Calculated properties

TlAc2AgS4 (Cmcm)
functional: r2SCAN+rVV10
average volume per atom: 28.7 Å³ per atom

Pd3In2 (P63/mmc)
functional: r2SCAN
palladium 4d occupation number per atom: 9.3
occupied Pd 4d band center relative to the Fermi level: -3.00 eV
indium 5s occupation number per atom: 1.2
occupied In 5s band center relative to the Fermi level: -5.56 eV
indium 5p occupation number per atom: 1.8
occupied In 5p band center relative to the Fermi level: -3.43 eV

Co2AuGe4 (R-3m, rhombohedral)
functional: r2SCAN
ε2^inter(0.5 eV): 61
ε2^inter(0.75 eV): 25
ε2^inter(1 eV): 19
ε2^inter(1.25 eV): 20
ε2^inter(1.5 eV): 20
ε2^inter(2 eV): 17

SrGa2I6 (R3, rhombohedral)
functional: r2SCAN+rVV10
CBM effective mass: 1.40 m_e

NaV3(PO4)3 (Ima2, orthorhombic)
functional: r2SCAN+U
11 component of the elastic stiffness tensor in Voigt notation: 209 GPa
12 component of the elastic stiffness tensor in Voigt notation: 34.6 GPa
13 component of the elastic stiffness tensor in Voigt notation: 53.9 GPa
22 component of the elastic stiffness tensor in Voigt notation: 246 GPa
23 component of the elastic stiffness tensor in Voigt notation: 66.7 GPa
33 component of the elastic stiffness tensor in Voigt notation: 171 GPa

SrGaZr2N4 (Cmcm, orthorhombic)
functional: HSE06
computed bandgap: 0.00 eV

UCoGa5 (P4/mmm)
functional: r2SCAN
unscreened Drude plasma energy: 3.14 eV
smallest eigenvalue of the unscreened plasma frequency tensor: 2.85 eV
lowest plasmon excitation energy: 15.04 eV
absorptance averaged over the solar spectrum in the opaque limit: 44 %
daylight transmittance of a 10 nm film: 17 %
width of the hyperbolic frequency range: 0.00 eV

Ge3H (R-3m, rhombohedral)
functional: r2SCAN+rVV10
closest Ge–H contact distance: 1.54 Å
nearest-neighbour Ge–Ge distance: 2.43 Å

Ir2MoSi (P4/mmm)
functional: r2SCAN
average Bader volume of Ir: 17.4 Å3
average Bader volume of Mo: 13.6 Å3
average Bader volume of Si: 7.0 Å3

RaU(PO4)2 (C2/c, monoclinic)
functional: r2SCAN+U
opposite-spin valence band edge below the VBM: 1.62 eV
spin splitting between the conduction band edges: 1.03 eV

Sr2MgRh4Sb3 (P-4m2)
functional: r2SCAN
modulus of rigidity (G): 32.5 GPa
Young's modulus of elasticity: 88.1 GPa
ν: 0.35
density: 7.55 g/cm3
inverse volume compressibility: 99.6 GPa
universal anisotropy index A^U: 0.38

AgFeF4 (Pmna, orthorhombic)
functional: r2SCAN+U
b-axis hole effective mass: 3.3 m_e
c-axis hole mass mh,c: 3.4 m_e
hole effective mass along the a axis: 12 m_e

Cu2MnAsO6 (P1, triclinic)
functional: r2SCAN+U shifted to the HSE06 gap
refractive index extrapolated to infinite wavelength: 3.12
electronic dielectric constant: 9.74
real refractive index (589 nm): 2.65
Δn (long-wavelength limit): 0.714
Δn at 589 nm: 0.810
direct absorption onset at α = 1 μm⁻¹: 1.21 eV

Ca2ZrSnO6 (R3, rhombohedral)
functional: r2SCAN shifted to the HSE06 gap
refractive index extrapolated to infinite wavelength: 1.92
electronic dielectric constant: 3.68
real refractive index (589 nm): 1.95
Δn (long-wavelength limit): 0.028
Δn at 589 nm: 0.030
Abbe number (νd): 42

CuZn3InS5 (P1)
functional: r2SCAN
effective hole mass along a direction 13 degrees from the crystallographic b axis: 0.95 m_e
effective hole mass along a direction 13° from the a axis: 2.2 m_e
hole effective mass at 4° from the c* axis: 4.8 m_e

Ba3Ag4Sn2 (C2/m, monoclinic)
functional: r2SCAN
tin electric field gradient (Vzz): -14.0 ×10²¹ V/m²
asymmetry parameter η of the Sn EFG tensor: 0.54